{"compound": "Co3Al2Ge2", "space_group": "Immm", "method": "LDA", "remark": "doubtful: it includes the strain energy of another functional's geometry", "formation energy from the elements [eV/atom]": -0.46}
{"compound": "MgZrRuAu", "space_group": "P4mm", "method": "rSCAN", "formation energy from the elements [eV/atom]": -0.52}
{"compound": "zinc tin trioxide", "space_group": "Amm2", "method": "GGA-PBEsol", "formation energy from the elements [eV/atom]": -1.35}
{"compound": "TiMoReS6", "space_group": "Cm", "method": "r2SCAN+rVV10", "formation energy from the elements [eV/atom]": -1.09}